Computed values

NaMgSbSe3 (space group P21/m), 121Sb Mössbauer spectrum by r2SCAN+rVV10 → isomer shift against InSb (Sb) -8.12 mm/s, quadrupole coupling (Sb) -0.70 mm/s, field gradient Vzz (Sb) 1.60 ×10²¹ V/m², field gradient's asymmetry (Sb) 0.54
CsK2RhCl6 (space group Pmmn) by r2SCAN+rVV10 → mean Bader basin volume (Cs) 37.5 Å³, mean Bader basin volume (K) 21.5 Å³, mean Bader basin volume (Rh) 13.1 Å³, mean Bader basin volume (Cl) 30.7 Å³
C7H7KO6S (space group P-1) by r2SCAN+rVV10 → mean Bader basin volume (K) 19.9 Å³, mean Bader basin volume (H) 4.1 Å³, mean Bader basin volume (C) 9.4 Å³, mean Bader basin volume (O) 17.7 Å³, mean Bader basin volume (S) 5.1 Å³
Au2ZnIn (space group Pmmn) by r2SCAN → electrons per atom (filled shells, In 5p) 2.3, band centre from the Fermi level (filled shells, In 5p) -3.57 eV
KTlSiS3 (space group C2/m) by r2SCAN+rVV10 → formation energy -1.00 eV per atom
Cs3SrCa2F9 (space group P-3m1) by r2SCAN shifted to the HSE06 gap → refractive index at long wavelengths 1.49, electronic permittivity 2.23, refractive index at 589 nm 1.50, birefringence at long wavelengths 0.000, birefringence at 589 nm 0.000, Abbe number 89
SrTh(PO4)2 (space group C2) by r2SCAN → energy above hull 0.0 meV/atom, cohesive energy 6.29 eV/atom, density 5.12 g/cm³, formation energy with spin-orbit coupling -3.187 eV/atom
K2CaZnBi2 (space group Ibam) by r2SCAN+rVV10 → electrons per atom (filled shells, Bi 6p) 4.7, band centre from the valence band top (filled shells, Bi 6p) -1.13 eV
CaPd3 (space group R-3m) by r2SCAN → states at the Fermi level 0.74 per eV per atom
AcScNpO6 (space group P-31c) by r2SCAN → distance to the next valence band of its spin 0.00 eV, distance to the valence top of the other spin 0.67 eV
Rh5AuGa4 (space group P4/mmm) by r2SCAN → shear modulus 80.2 GPa, Young's modulus 213 GPa, Poisson ratio 0.33, density 11.8 g/cm³, hydrostatic bulk modulus 204 GPa, universal anisotropy index 0.06
Sr4Mg3Pd2 (space group C2/m) by r2SCAN → mean Bader basin volume (Sr) 27.6 Å³, mean Bader basin volume (Mg) 26.2 Å³, mean Bader basin volume (Pd) 47.4 Å³
SnV3S6 (space group P63/mcm) by r2SCAN → band centre from the valence band top (filled shells, S 3p) -3.84 eV
PdSnSb (space group F-43m) by r2SCAN → unscreened plasma energy of free electrons 6.54 eV, lowest plasmon 14.65 eV, plasmonic quality −ε1/ε2 at 633 nm 0.27, sunlight absorbed by an opaque piece 35 %, daylight through a 10 nm film 18 %, mean interband ε2 from 800 to 2500 nm 18
Hf2Cr3Co (space group C2/m) by r2SCAN → electrons per atom (filled shells, Hf 5d) 3.1, band centre from the Fermi level (filled shells, Hf 5d) -2.03 eV, electrons per atom (filled shells, Cr 3d) 5.1, band centre from the Fermi level (filled shells, Cr 3d) -1.98 eV, electrons per atom (filled shells, Co 3d) 7.8, band centre from the Fermi level (filled shells, Co 3d) -2.17 eV
NaSe2 (space group I-42d) by r2SCAN+rVV10 → mean Bader basin volume (Na) 10.0 Å³, mean Bader basin volume (Se) 33.7 Å³
Fr2AgCuF6 (space group I4/mmm) by r2SCAN → mean Bader charge (Fr) 0.95 e, mean Bader charge (Ag) 0.91 e, mean Bader charge (Cu) 1.66 e, mean Bader charge (F) -0.74 e
CsK(ClO4)2 (space group R-3m) by r2SCAN → bulk over shear modulus 2.63, longitudinal sound speed 2.87 km/s, transverse sound speed 1.44 km/s, mean sound speed 1.62 km/s, Debye temperature 187 K, minimum lattice thermal conductivity 0.48 W/(m K)
CoPdRhS4 (space group Imma) by r2SCAN → mean Bader basin volume (Co) 9.2 Å³, mean Bader basin volume (Pd) 19.4 Å³, mean Bader basin volume (Rh) 13.8 Å³, mean Bader basin volume (S) 18.2 Å³
Co2PdS4 (space group Fd-3m) by r2SCAN → bulk modulus 129 GPa
LaMg3In2 (space group Immm) by r2SCAN → electrons per atom (filled shells, La 5d) 2.5, band centre from the Fermi level (filled shells, La 5d) -1.95 eV, electrons per atom (filled shells, La 4f) 0.1, band centre from the Fermi level (filled shells, La 4f) -1.26 eV, electrons per atom (filled shells, In 5s) 1.4, band centre from the Fermi level (filled shells, In 5s) -5.95 eV
FeNi4Ir (space group Cmmm) by r2SCAN → interband ε2 (0.5 eV) 93, interband ε2 (0.75 eV) 86, interband ε2 (1 eV) 64, interband ε2 (1.25 eV) 48, interband ε2 (1.5 eV) 37, interband ε2 (2 eV) 28
C15H15CuNO5 (space group P21) by r2SCAN+rVV10 → nearest neighbours (H–O) 0.98 Å, nearest neighbours (H–C) 1.08 Å, nearest neighbours (C–O) 1.25 Å, nearest neighbours (N–C) 1.29 Å, nearest neighbours (C–C) 1.38 Å, nearest neighbours (N–Cu) 1.90 Å
Y2RhAuC (space group P4/mmm) by r2SCAN → electrons per atom (filled shells, C 2p) 3.3, band centre from the Fermi level (filled shells, C 2p) -3.68 eV
ScZr2TiN4 (space group P2/m) by r2SCAN → absorption of a small sphere in water (400 to 700 nm) 48 μm²/μm³, absorption of a small sphere in water (700 to 1350 nm) 2.3 μm²/μm³
K4ThPu3Se8 (space group R-3m) by r2SCAN+rVV10 → formation energy -1.85 eV per atom
Y4Ni3C5 (space group C2/m) by r2SCAN → elastic constant (C44) 39.6 GPa, elastic constant (C55) 89.9 GPa, elastic constant (C66) 41.0 GPa, elastic constant (C15) -32.3 GPa, elastic constant (C25) 20.6 GPa, elastic constant (C35) -7.5 GPa
Mn3Cr2V(PO4)6 (space group P1) by r2SCAN+U → mean Bader charge (Mn) 1.86 e, mean Bader charge (Cr) 2.00 e, mean Bader charge (V) 2.28 e, mean Bader charge (P) 3.89 e, mean Bader charge (O) -1.47 e
Fe2GeO4 (space group I41/a) by r2SCAN+U → elastic constant (C16) -4.9 GPa
ZrCoRuGa (space group F-43m) by r2SCAN → bulk over shear modulus 1.76, longitudinal sound speed 5.65 km/s, transverse sound speed 3.21 km/s, mean sound speed 3.57 km/s, Debye temperature 436 K, minimum lattice thermal conductivity 1.1 W/(m K)
Mn2Ni3Rh3 (space group Pmmm) by r2SCAN → resistivity times mean free path along worst axis 36.8 ×10⁻¹⁶ Ω m²
TlAgNpSe3 (space group Cmcm), Np-237 Moessbauer spectrometry by r2SCAN+rVV10 → isomer shift against NpAl2 (Np) 3 mm/s